Computed values

crystal; space group; case; theory; remark; result
cubic CZr; Fm-3m, cubic; point defect Si_{Zr}; r²SCAN; not checked against measurements; heat of solution of silicon (references: bulk Si and bulk Zr) 5.75 eV
TiC; Fm-3m; I trapped at a vacancy of C, I next to 6 Ti and 12 C, including the vacancy's formation, I taken from HI with release of H2, removed C referred to the pure element; r²SCAN; "not checked against measurements; the small cell strains the trapped impurity, raising its energy"; "solution energy without ZPE correction 6.68 eV; ZPE-corrected solution energy 6.72 eV"
an extra Ge atom in amorphous silicon oxycarbide with 9% C and no H; -; charge +2, Fermi level at mid-gap, mean over cells' lowest sites; HSE06 on r²SCAN geometries; "not checked against measurements; the glass is a bond-switching model"; solution energy with a gas-phase Ge atom as reference -1.22 eV
hexagonal B2Ta; P6/mmm, hexagonal; point defect Rh_{B}; optB86b-vdW on r²SCAN geometries; not checked against measurements; heat of solution of rhodium (references: bulk Rh and bulk B) 1.29 eV
trigonal Al3Ni2; P-3m1, trigonal; point defect Au_{Al}, lowest of the nonequivalent sites, elemental-reference or zero-vacancy-energy bounds for the rich limits, equilibrium with other compounds disregarded; PBEsol on r²SCAN geometries; not checked against measurements; "solution energy of Au under Ni-rich conditions, relative to bulk Au -0.07 eV; solution energy of Au under Al-rich conditions, relative to bulk Au 0.97 eV"
cubic AlRh; Pm-3m, cubic; point defect Mo_{Al}; RPBE on r²SCAN geometries; not checked against measurements; heat of solution of molybdenum (references: bulk Mo and bulk Al) 3.43 eV
orthorhombic SiTi; Pnma, orthorhombic; point defect Nb_{i}; r²SCAN; "not checked against measurements; it pushes an atom of Ti off its site"; dissolution energy of Nb, referenced to bulk Nb 5.31 eV
trigonal CW2; P-31m, trigonal; O at a vacancy trap on the C sublattice, energetically preferred C site, O adjacent to 4 W and 2 C, includes forming the vacancy, oxygen uptake from H2O giving off H2, removed atom going to pure carbon; PBEsol on rescaled r²SCAN geometries; not checked against measurements; "solution energy without ZPE correction 1.68 eV; solution energy E_sol with r²SCAN ZPE 1.50 eV"